Simulation summary

compound  case  method  remark  result
Si vacancy near the interface in a HfO$_2$/SiO$_2$/Si(110) stack  6.5 Å into the Si from interface 4, the lower (110) face of Si against SiO2, at a site bonded to 4 Si  HSE06  one site in one model  total spin moment in charge state +2 0.00 μ_B; d$_{min}$(Si–Si) across the vacancy, q = +2 3.14 Å
P-for-Si substitution at a Si dangling bond whose Si is back-bonded to two C and one N, near the nitrided SiO$_2$/4H-SiC(11$\bar{2}$0) interface  0.7 Å on the 4H-SiC side of interface 1  HSE06  one site in one model  total spin moment in charge state +2 0.00 μ_B; nearest-neighbor distance of the P atom, to N, charge state +2 1.614 Å; IAO atomic charge of P for the defect in charge state +2 1.41 e
interstitial C near the interface of amorphous HfO2 on amorphous InGaZn4O7  4.5 Å into the amorphous InGaZn4O7 from interface 2, bonded to 3 O at charge +4, bonded to 1 Ga + 2 O at charge +2  HSE06  one site in one model  total spin moment in charge state +4 0.00 μ_B; nearest-neighbor distance of the C atom, to O, charge state +4 1.246 Å; IAO atomic charge of C for the defect in charge state +4 0.72 e
O vacancy with added S near the amorphous ZrO$_2$/amorphous Al$_2$O$_3$ interface  a-Al$_2$O$_3$ side of interface 1, d = 0.1 Å  HSE06  one site in one model  total spin moment in charge state +4 0.00 μ_B; nearest-neighbor distance of the S atom, to O, charge state +4 1.571 Å; IAO atomic charge of S for the defect in charge state +4 0.91 e
oxygen interstitial close to the amorphous HfO$_2$/amorphous InGa$_3$Zn$_2$O$_8$ interface  site 0.2 Å deep on the a-InGa$_3$Zn$_2$O$_8$ side of interface 1, coordination 1 Hf + 1 O + 1 Zn for q = 0, 1 Hf + 1 In + 1 Zn for q = -2  HSE06  one site in one model; the defect moves or rebonds away from this site; its depth differs with its charge  total spin moment in charge state -2 0.00 μ_B; nearest-neighbor distance of the O atom, to In, charge state -2 2.064 Å; IAO atomic charge of O for the defect in charge state -2 -0.95 e
substitutional N on the Si site with added H near the Si$_3$N$_4$/Si(001) interface  in the silicon, 9.0 Å away from interface 2  HSE06  one site in one model; the passivant doesn't stay bonded at the defect  total spin moment in charge state 0 0.00 μ_B
one Se atom on a suspended h-BN monolayer with a B-centred tetravacancy (the B and its three nearest neighbours removed)  saddle-point configuration for penetration  r2SCAN+rVV10  bonds of the sheet break open  total spin magnetic moment 0.00 μ_B
interstitial H near the interface of orthorhombic HfO2(100) on amorphous SiO2  1.8 Å into the amorphous SiO2 from interface 1, bonded to 1 O at charge +1, bonded to 1 Si at charge -1  HSE06  one site in one model  total spin moment in charge state +1 0.00 μ_B; nearest-neighbor distance of the H atom, to O, charge state +1 0.974 Å; IAO atomic charge of H for the defect in charge state +1 0.41 e
free-standing 1H-WS$_2$ monolayer with one top-face S monovacancy and a single Cl atom on the sheet  saddle-point configuration for penetration  RPBE-D3(0) on r2SCAN+rVV10 geometries  bonds of the sheet break open  total spin magnetic moment 1 μ_B
oxygen interstitial close to the amorphous HfO$_2$/amorphous InGaZnO$_4$ interface  1.1 Å into the amorphous HfO2 from interface 2, bonded to 1 Hf + 1 O + 1 Zn at charge +2, bonded to 3 Hf at charge -2  HSE06  one site in one model  total spin moment in charge state -2 0.00 μ_B; nearest-neighbor distance of the O atom, to Hf, charge state -2 2.027 Å; IAO atomic charge of O for the defect in charge state -2 -0.77 e
free-standing 1H-MoS$_2$ monolayer with one top-face S monovacancy and a single F atom on the sheet  saddle-point configuration for penetration  rev-vdW-DF2 on r2SCAN+rVV10 geometries  bonds of the sheet break open  total spin magnetic moment 1 μ_B
interstitial oxygen near the interface between SiO$_2$ and Si(110)  depth 5.7 Å in a-SiO$_2$ from interface 2, q = 0: 1 H and 1 O neighbours, q = -2: 1 H and 1 Si neighbours  HSE06  one site in one model; the defect moves or rebonds away from this site  total spin moment in charge state -1 1 μ_B; nearest-neighbor distance of the O atom, to H, charge state -1 0.958 Å; IAO atomic charge of O for the defect in charge state -1 -0.85 e; maximum on-site spin moment from Hirshfeld partitioning, on O, charge state -1 0.81 μ_B